Calculations on orthorhombic GaAlSbBi in Pmm2 with PBE yield a volume of 31.7 Å^3/atom.
Calculations on WNb3S7Se in P3m1 with GFN1-xTB (tight binding) yield a lowest q = 0 optical phonon frequency ν_opt (minus sign if imaginary) of -40.27 cm⁻¹.
With PBEsol, we obtain for cubic Hf₄Co₇Ge₆ in Im3̄m (shear strain of +1.5% between the [110] and [001] directions) a mean nearest-neighbor separation of 2.468 Å, a min. Ge–1NN distance of 2.383 Å and a longest Ge bond length in the first coordination shell of 2.457 Å.
With LDA, we obtain for ScBi2SbTe6 in R3m (remark: doubtful) an electron effective mass of 0.33 m_e.